Y$_2$ZrZn$_3$ [P$\bar{3}$m1], (10$\bar{1}$0)-oriented surface, 4.2 Å thick film by r²SCAN -> average nearest-neighbor distance ⟨d$_{NN}$⟩ 2.871 Å, extent of the slab's atomic coordinates along the surface normal 2.956 Å, shortest interatomic distance 2.843 Å
In4P2AsSb [P3m1], (11-20) surface, 10.7 Å film by r²SCAN+SOC (remark: doubtful: it includes the strain energy of another functional's geometry) -> specific surface energy 0.45 J m-2
Ca3Pd9B2Sn [P-3m1], Na substituting for Ca (12-fold site), 1 in 6 by WC -> N(E) within ~0.4 eV of E$_F$ 0.337 states/eV per atom
PdHgRh$_2$O$_6$ [Cmmm], substitutional chlorine on the oxygen site (Cl$_{\mathrm{O}}$) (2-fold site), 1 out of 18 by GGA-PBEsol -> N(E) within ~0.4 eV of E$_F$ 0.604 states/eV per atom
Mn$_5$Ir [P$\bar{6}$2m], substitutional zinc on the manganese site (Zn$_{\mathrm{Mn}}$) (next to 2 Ir and 10 Mn), 1 out of 30 by HSE03 -> N(E) within ~0.4 eV of E$_F$ 0.920 states/eV per atom
In3Te4 [R-3m], Pb substituting for In (site 1 of 2), 1 in 12 by r²SCAN (remark: doubtful: it includes the strain energy of another functional's geometry) -> ΔE$_{sub}$ 0.12 eV
Ba$_2$SrGa [P4/mmm], (110)-oriented surface, 14.5 Å thick film by HSE -> computed bandgap 0.00 eV
Zr$_5$Ta$_3$C$_4$ [Cm] by r²SCAN+SOC -> computed bandgap 0.00 eV
Ca$_2$CdO$_3$ [P$\bar{3}$m1], (10$\bar{1}$0)-oriented surface, 11.7 Å thick film by HSEsol (remark: doubtful: it includes the strain energy of another functional's geometry) -> specific surface energy 1.95 J m-2
TiSi$_3$O$_8$ [P3m1] by r²SCAN -> formation energy per atom -3.06 eV per atom
Sr$_5$PbTe$_6$ [P$\bar{3}$1m] by GGA-PBEsol -> harmonic average of the effective mass of holes over crystal directions 0.558 mₑ, G$_{VRH}$ 19.83 GPa, aggregate Young's modulus Y (VRH) 50.37 GPa, max. Γ phonon freq. (computed cell) 156.5 cm⁻¹, mixing enthalpy with respect to P63/mmc SrTe and P63/mmc PbTe 5.280 meV per atom, Voigt-Reuss-Hill Poisson ratio ν$_{VRH}$ 0.270
B1 lead selenide, substitutional palladium on the lead site (Pd$_{\mathrm{Pb}}$), 1 out of 16 by r²SCAN+rVV10 -> total spin magnetic moment of the cell 2 Bohr magnetons, maximum site-projected spin moment 0.913 Bohr magnetons
MgHgS$_2$ [Cm], (010)-oriented surface, 5.7 Å thick film by HSE -> computed bandgap 3.12 eV
La$_2$Pd$_2$Au$_3$ [C2/m], neutral palladium antisite on the gold site (Pd$_{\mathrm{Au}}$) (12-fold site), supercell size: 28 atoms by vdW-DF2 -> N(E) within ~0.4 eV of E$_F$ 0.485 states/eV per atom
Ba$_2$Au$_3$Ga$_4$Ge [C222], substitutional cadmium on the gallium site (Cd$_{\mathrm{Ga}}$) (site 2 of 3), 1 out of 12 by rev-vdW-DF2 -> N(E) within ~0.4 eV of E$_F$ 0.490 states/eV per atom
Zr2Ta3C5 [I4/mmm], neutral Ta vacancy (site 2 of 2), 50-atom cell, from the pure elements by GGA-PBEsol -> defect formation enthalpy ΔH$_f$ 4.64 eV
Y6ZnSe5 [C2/m], neutral Y vacancy (site 1 of 2), 36-atom cell by HSE12s -> N(E) within ~0.4 eV of E$_F$ 0.315 states/eV per atom
Cr$_4$BC [I422] by GGA-PBEsol -> N(E) within ~0.4 eV of E$_F$ 0.839 states/eV per atom, mixing enthalpy with respect to I4/mcm Cr$_2$B and I4/mcm Cr$_2$C 0.903 meV per atom
LaCoPoO$_6$ [P312], (11$\bar{2}$0)-oriented surface, 10.4 Å thick film by r²SCAN -> magnetic moment per atom 0.11 μ_B/atom
Ag4Zn2Ga5 [C2/m], (110) surface, 8.7 Å film by HSE -> N(E) within ~0.2 eV of E$_F$ 0.238 states/eV per atom
CdGeN2 [I-42d], (110) surface, 8.6 Å film by r²SCAN -> conduction band minimum below the vacuum level 4.54 eV
CoPdNi$_4$ [P3m1] by SevenNet-0 (machine-learned potential) -> G$_{VRH}$ 54.92 GPa, aggregate Young's modulus Y (VRH) 151.1 GPa, elastic modulus C$_{11}$ 315.9 GPa, elastic modulus C$_{12}$ 175.3 GPa, elastic modulus C$_{13}$ 123.5 GPa, elastic modulus C$_{33}$ 343.4 GPa
LaY$_5$N$_6$ [C2/m] by r²SCAN+rVV10 -> V/N 15.2 Å³ per atom
Lu3Te2SeH3 [R32] by PBEsol+D3(BJ) -> formation energy per atom -1.26 eV per atom
Y$_2$Pt$_6$P [C2/m], substitutional sulfur on the phosphorus site (S$_{\mathrm{P}}$), 16.7% S substitution by r²SCAN -> N(E) within ~0.4 eV of E$_F$ 0.376 states/eV per atom
Ba$_3$Ta$_2$O$_7$ [I4/mmm], substitutional niobium on the tantalum site (Nb$_{\mathrm{Ta}}$), 1 out of 4 by HISS (remark: doubtful: the cells may be in different spin or electronic states, so their differences needn't come from the stated change) -> N(E) within ~0.4 eV of E$_F$ 0.209 states/eV per atom
monoclinic KRbSb2S4 [#5], germanium incorporated on the antimony sublattice (site 2 of 2), 1 out of 8 by SevenNet-l3i5 (machine-learned potential) -> ΔE$_{sub}$ 0.02 eV
zirconium titanate [P2/c] by GGA-PBEsol -> electron effective mass 1.86 mₑ
cadmium silicon phosphide [I$\bar{4}$2d] by HSE -> cell parameter a 5.693 Å, c-axis lattice parameter 10.48 Å; vs observed: a = 5.678, c = 10.431 Å (chalcopyrite, 298 K)
TaAgPt3 [Cm] by GGA-PBEsol -> K$_0$ 245 GPa
Ta$_3$Cu [Pm$\bar{3}$n], neutral tantalum antisite on the copper site (Ta$_{\mathrm{Cu}}$), supercell size: 32 atoms by HSE -> N(E) within ~0.4 eV of E$_F$ 0.792 states/eV per atom
copper(II) tetracyanoborate [C2/m], two-dimensional crystal, 1 monolayer by r²SCAN+D3(BJ) -> average nearest-neighbor distance ⟨d$_{NN}$⟩ 1.237 Å, thickness between the outermost atoms 9.821 Å, cell parameter a 7.161 Å, length of lattice vector b 13.20 Å